Task: estimate the HSE06 hybrid DFT result for the (110) surface of Fe2CoAl in F-43m (9.9 Å film) (remark: doubtful: it includes the strain energy of another functional's geometry).
Answer: γ_surf 1.58 J m-2

Q: What does TASK give for the neutral H interstitial in RbEuAsS3 in P21/c (supercell of 24 atoms)?
A: The net spin magnetization integrated over the cell is 27 μB and the maximum site-projected spin moment is 6.448 μB.

Q: What does r2SCAN meta-GGA give for the (100) face of Mg2LaPt2 in I4/mmm (film 4.1 angstroms in thickness)?
A: The ⟨d_NN⟩ is 2.671 Å, the separation of the film's two opposite outermost atomic planes is 2.215 Å and the shortest interatomic contact is 2.619 Å.

Q: What does GGA-PBEsol give for substitutional Hf on the Co site in L12 CoPt3 (sublattice concentration 1/8)?
A: The substitution energy E_sub is -3.58 eV.

Q: What does GGA-PBEsol give for the (101) surface of Cu2PSe4 in I-42m (14.5 Å film)?
A: The density of states within about 0.2 eV of the Fermi energy is 0.754 states/eV per atom.

Measurements on undoped TiS2 (C6 (CdI2 type), P-3m1) find an optical gap of 0.7 eV (298 K, near-stoichiometric, slightly Ti-rich).
Task: estimate the HSE06 hybrid DFT result for substitutional Bi on the Ti site in titanium disulphide (TiS2) in I41/amd (sublattice concentration 1/8).
Answer: theoretical maximum gap around the Fermi energy 0.213 eV and theoretical energy gap between occupied and unoccupied states 0.000 eV

Q: What does r2SCAN meta-GGA give for a neutral Ti vacancy in Ti4GeSi in P4/mcc (24-atom cell)?
A: The density of states within about 0.4 eV of the Fermi energy is 0.805 states/eV per atom.

Task: estimate the r2SCAN meta-GGA result for a (001) film of MgRuO4 (~8 Å thick ({101} of the parent tetragonal lattice), outermost O replaced by S).
Answer: density of states within about 0.2 eV of the Fermi energy 0.364 states/eV per atom, spin polarization around the Fermi energy 48.95 % and maximum site-projected spin moment 1.210 μB